1. ZnMnS2 (P3m1): MACE-MPA-0 (machine-learned potential) E_f -0.7 eV per atom
2. ordered In0.5Ga0.5AlS3 (R3): PW91 CBM effective mass 0.17 m_0
3. CaGa2 (R-3m), on the lattice of CaSi2: DFT-PBE electronic density of states near the Fermi level (within about 0.2 eV) 0.717 states/eV per atom, mean carrier speed at the Fermi energy 5.597 10⁵ m/s
4. Sn2GePb (Pmm2): PET-MAD-S 1.6 (machine-learned potential) V/N 34 Å³ per atom